Formula & Space group & Method & Result \\
\hline
Ti2Nb2In & C2/m & r2SCAN meta-GGA & Ti 3d orbital occupancy per atom 2.8; band center ε_3d − E$_{F}$ of occupied Ti states -1.26 eV; Nb 4d orbital occupancy per atom 4.3; band center ε_4d − E$_{F}$ of occupied Nb states -1.65 eV; In 5s orbital occupancy per atom 1.1; band center ε_5s − E$_{F}$ of occupied In states -6.28 eV \\
BaLa2F8 & C2/m & r2SCAN meta-GGA & Ba 5p orbital occupancy per atom 5.9; occupied Ba 5p band center relative to the valence band maximum -8.57 eV; La 5d orbital occupancy per atom 0.9; occupied La 5d band center relative to the valence band maximum -1.93 eV; La 4f orbital occupancy per atom 0.2; occupied La 4f band center relative to the valence band maximum -1.15 eV \\